{"compound": "Hf2PtSe4Te2", "system": "neutral tellurium vacancy (next to 3 Hf) in a sheet, 27-atom simulation cell", "method": "r2SCAN meta-GGA", "remark": "doubtful", "VBM depth below vacuum [eV]": 5.11}
{"compound": "cubic MnAl (manganese aluminum)", "space_group": "Pm-3m", "system": "(110) slab, 14.4 Å slab", "method": "HSE12s", "density of states N(E) averaged over approximately EF ± 0.2 eV [states/eV per atom]": 0.248, "spin polarisation of the electronic states near the Fermi level [%]": -43.18, "largest local magnetic moment (spin contribution) [μB]": 4.330}
{"compound": "Mg3Sc12Zr", "space_group": "P4/mmm", "system": "Hf substituting for Sc (site 2 of 5), 1 in 24", "method": "SevenNet-0 (machine-learned potential)", "substitutional energy [eV]": 0.07}
{"compound": "(11-20) hexagonal VNiGa surface", "space_group": "P-6m2", "system": "8.1 Å slab", "method": "HSE03", "remark": "doubtful: it includes the strain energy of another functional's geometry", "surface energy γ [J/m2]": 2.16}
{"compound": "(010) monoclinic ordered Cd0.5Zn0.5S surface", "space_group": "Cm", "system": "7.9 Å slab", "method": "PBEsol+D3", "VBM depth below vacuum [eV]": 6.06}
{"compound": "(110) tetragonal HfTiCu surface", "space_group": "P4/nmm", "system": "8.6 Å slab", "method": "HISS", "calculated energy band gap [eV]": 0.00}
{"compound": "hexagonal Ni6CuGe", "space_group": "P-6m2", "system": "iron at the nickel position (site 1 of 2), on 1 of 18 sublattice sites", "method": "r2SCAN meta-GGA", "remark": "doubtful: it includes the strain energy of another functional's geometry", "substitutional energy [eV]": -0.10}
{"compound": "(010) monoclinic ordered In0.2Ga0.4Al0.4Sb surface", "space_group": "Cm", "system": "4.4 Å slab", "method": "HSE06 hybrid DFT", "EA [eV]": 3.58}
{"compound": "PtAg3HgCu3", "space_group": "Pmmm", "method": "HSE06 hybrid DFT", "calculated energy band gap [eV]": 0.00}
{"compound": "Cu3BiO4", "space_group": "Pm-3n", "system": "Cl substituting for O, 1 in 16", "method": "DFT (PBEsol)", "density of states N(E) averaged over approximately EF ± 0.4 eV [states/eV per atom]": 0.404}
{"compound": "(11-20) trigonal CaMgCu2P2 surface", "space_group": "P-3m1", "system": "5.9 Å slab", "method": "r2SCAN meta-GGA", "calculated min. direct gap [eV]": 0.196}
{"compound": "Y4PSe2S", "space_group": "P2/m", "method": "DFT-LDA", "density of states N(E) averaged over approximately EF ± 0.4 eV [states/eV per atom]": 0.380}